r2SCAN meta-GGA predicts that Si (Fd-3m) ((100) biaxial tension, equal in-plane strains, zero out-of-plane normal stress) has a distance between the Si-Si neighbours that the load stretches most (at 19% biaxial strain) of 2.522 Å, a distance between the Si-Si neighbours that the load stretches most (at 19.5% biaxial strain) of 2.522 Å and a distance between the Si-Si neighbours that the load stretches most (at 20% biaxial strain) of 2.507 Å.